Calculated properties

| crystal | symmetry | functional | result | experimental value |
|---|---|---|---|---|
| YCo2SiP | I4mm, tetragonal | r2SCAN | lowest optical-branch frequency at the BZ center (negative for an imaginary mode) 173.0 cm⁻¹ | - |
| cubic BaTiO3 | - | N12 | computed band gap 1.75 eV | band gap 3.41 eV (thermal gap from high-temperature equilibrium conductivity (above 600 C), conductivity minimum vs PO2) |